DFT results

dimerized Si(100) (2×1) with a monolayer of Cl, one on each dimer atom, I atom (in HfI3; bonded to Hf; one of 3 alike) of reacted HfI4 (split into ClHfI3 (with Cl from the slab, with no bond to the surface) and I (on Si)), coverage 0.85 per nm²; r2SCAN ΔSCF on r2SCAN+rVV10 geometries (remark: not checked against measurements; other products may be lower); I 3d5/2 core-level shift (CLS) from the line of I bound to Hf in gas-phase HfI4 -0.90 eV; initial-state component of the I 3d5/2 binding energy shift with respect to I bound to Hf in gaseous HfI4 0.05 eV; screening contribution to the I 3d5/2 binding energy shift with respect to I bound to Hf in gaseous HfI4 -0.95 eV
bare (010) surface of NiSi (space group Pnma, b < a and b < c), I atom (bonded to Si of the surface) of intact adsorbed SiH2I2, coverage 0.89 per nm²; r2SCAN ΔSCF on r2SCAN+rVV10 geometries (remark: not checked against measurements; the thin slab distorts; the surface is metastable, as it has a lower form; partly dissociated, with a bond stretched by over 18%; at best metastable, as a reacted form is lower); I 3d5/2 binding energy shift relative to I bonded to Si in gas-phase SiH2I2 (work function of the adsorbate-free surface added) -2.26 eV; ΔBE_initial(I 3d5/2) vs. I bonded to Si in SiH2I2(g), with Φ of the adsorbate-free surface added 0.44 eV; I 3d5/2 BE shift due to final-state effects, referenced to I bound to Si in SiH2I2 vapor (WF of the adsorbate-free surface added to the BE) -2.70 eV
0.25 ML O(fcc)/Ir(111)-(2×2), I atom (bonded to Hf) of intact adsorbed HfI4, coverage 0.98 per nm²; PBEsol ΔSCF on r2SCAN+rVV10 geometries (remark: not checked against measurements; partly dissociated, with a bond stretched by over 18%; at best metastable, as a reacted form is lower; a bond of the surface opens); I 3d5/2 binding energy shift relative to I bonded to Hf in gas-phase HfI4 (work function of the adsorbate-free surface added) -1.79 eV
hydroxylated (-111) surface of monoclinic HfO2 with 2.3 terminal and 2.3 bridging OH groups per nm², I atom (bonded to C, and to Hf of the surface) of intact adsorbed EtI, coverage 0.76 per nm²; HSE06 ΔSCF on r2SCAN+rVV10 geometries (remark: not checked against measurements); core-level I 3d5/2 binding-energy shift (relative to I bonded to C in gaseous EtI) -0.32 eV
pristine p(2×2)-reconstructed Ge(100) with buckled dimers, I atom (in H2ISi; bonded to Si, and to Ge of the surface) of reacted SiH2I2 (split into H2ISi (on Ge) and I (on Ge)), coverage 0.78 per nm²; HSE06 ΔSCF on r2SCAN+rVV10 geometries (remark: not checked against measurements; other products may be lower); I 3d5/2 core-level shift (CLS) from the line of I bound to Si in gas-phase SiH2I2 -1.34 eV
clean α-Al2O3(0001) surface, I atom (in I3Ti; bonded to Ti, and to Al of the surface; one of 3 alike) of reacted TiI4 (split into I3Ti (on Al and O) and I (on Al)), coverage 0.73 per nm²; r2SCAN ΔSCF on r2SCAN+rVV10 geometries (remark: not checked against measurements; other products may be lower; less sure, as electrons probably drifted into a level that the hole pulls down); core-level I 3d5/2 binding-energy shift (relative to I bonded to Ti in gaseous titanium tetraiodide) -0.81 eV; final-state (screening) part of the I 3d5/2 shift (relative to I bonded to Ti in gaseous titanium tetraiodide) -0.65 eV
Ru(0001)-(2×2) with 0.25 ML of O in hcp sites, I atom (bonded to 3 Ru of the surface; one of 3 alike) of reacted TiI4 (split into ITi (on O and Ru) and 3 × I (on Ru)), coverage 0.99 per nm²; PBEsol ΔSCF on r2SCAN+rVV10 geometries (remark: not checked against measurements; other products may be lower); core-level I 3d5/2 binding-energy shift (relative to I bonded to Ti in gaseous titanium tetraiodide, after adding the adsorbate-free surface's work function) -1.08 eV
α-quartz SiO2(0001) with 9.7 geminal silanols per nm², I atom (bonded to Hf; one of 4 alike) of intact adsorbed HfI4, coverage 0.70 per nm²; HSE06 ΔSCF on r2SCAN+rVV10 geometries (remark: not checked against measurements); I 3d5/2 core-level shift (CLS) from the line of I bound to Hf in gas-phase HfI4 -1.15 eV
adsorbate-free Co (0001) facet, I atom (bonded to 3 Co of the surface) of reacted EtI (split into C2H5 (on Co) and I (on Co)), coverage 1.19 per nm²; r2SCAN ΔSCF on r2SCAN+rVV10 geometries (remark: not checked against measurements; other products may be lower); core-level I 3d5/2 binding-energy shift (relative to I bonded to C in gaseous EtI, after adding the adsorbate-free surface's work function) -1.66 eV; initial-state part of the I 3d5/2 shift (relative to I bonded to C in gaseous EtI, after adding the adsorbate-free surface's work function) 1.48 eV; final-state (screening) part of the I 3d5/2 shift (relative to I bonded to C in gaseous EtI, after adding the adsorbate-free surface's work function) -3.14 eV
clean c-TaN(100) with a distorted structure, I atom (in H2ISi; bonded to Si, and to Ta of the surface) of reacted SiH2I2 (split into H2ISi (on Ta) and I (on Ta)), coverage 0.65 per nm²; RPBE ΔSCF on r2SCAN+rVV10 geometries (remark: not checked against measurements; the thin slab distorts; the surface is metastable, as it has a lower form; the slab is probably too thin, so it may be 0.4 eV off; other products may be lower); I 3d5/2 binding energy shift relative to I bonded to Si in gas-phase SiH2I2 (work function of the adsorbate-free surface added) -3.03 eV
adsorbate-free Cu (111) facet, I atom (bonded to 3 Cu of the surface) of reacted HI (split into I (on Cu) and H (on Cu)), coverage 1.14 per nm²; PBEsol ΔSCF on r2SCAN+rVV10 geometries (remark: not checked against measurements; other products may be lower); I 3d5/2 binding energy shift relative to I bonded to H in gas-phase HI (work function of the adsorbate-free surface added) -3.19 eV
NH2/NH-terminated a-Si3N4 (4.3 NH2 nm⁻², 4.3 NH nm⁻²), I atom (bonded to Si) of intact adsorbed SiH2I2, coverage 0.86 per nm²; PBEsol ΔSCF on r2SCAN+rVV10 geometries (remark: not checked against measurements; one small patch, and a learned potential made the glass; the surface is metastable, as it has a lower form; partly dissociated, with a bond stretched by over 18%); I 3d5/2 core-level shift (CLS) from the line of I bound to Si in gas-phase SiH2I2 -2.74 eV
Si-terminated bare CoSi2(111) surface (outermost trilayer Si-Co-Si), I atom (bonded to Co and Si of the surface; one of 2 alike) of reacted SiH2I2 (split into SiH2 (on Co and Si) and 2 × I (on Co and Si)), coverage 0.91 per nm²; PBEsol ΔSCF on r2SCAN+rVV10 geometries (remark: not checked against measurements; other products may be lower); I 3d5/2 binding energy shift relative to I bonded to Si in gas-phase SiH2I2 (work function of the adsorbate-free surface added) -1.96 eV
amorphous InGaZnO4 with 6.9 OH groups/nm², I atom (bonded to In of the surface; accepting 2 H bonds from O) of reacted SiH2I2 (split into SiH2 (on O), I (on Zn) and I (on In)), coverage 0.86 per nm²; r2SCAN ΔSCF on r2SCAN+rVV10 geometries (remark: not checked against measurements; one small patch, and a learned potential made the glass; the surface is metastable, as it has a lower form; other products may be lower); I 3d5/2 core-level shift (CLS) from the line of I bound to Si in gas-phase SiH2I2 -2.16 eV; initial-state component of the I 3d5/2 binding energy shift with respect to I bound to Si in gaseous SiH2I2 -0.86 eV; screening contribution to the I 3d5/2 binding energy shift with respect to I bound to Si in gaseous SiH2I2 -1.30 eV
adsorbate-free Mo (110) facet, I atom (bonded to Hf, and to Mo of the surface) of intact adsorbed HfI4, coverage 0.89 per nm²; PBEsol ΔSCF on r2SCAN+rVV10 geometries (remark: not checked against measurements; partly dissociated, with a bond stretched by over 18%); I 3d5/2 binding energy shift relative to I bonded to Hf in gas-phase HfI4 (work function of the adsorbate-free surface added) -1.58 eV
clean RuAl(110), I atom (bonded to Hf, and to Al and 2 Ru of the surface; one of 2 alike) of intact adsorbed HfI4, coverage 1.00 per nm²; PBEsol ΔSCF on r2SCAN+rVV10 geometries (remark: not checked against measurements; partly dissociated, with a bond stretched by over 18%); I 3d5/2 binding energy shift relative to I bonded to Hf in gas-phase HfI4 (work function of the adsorbate-free surface added) -1.58 eV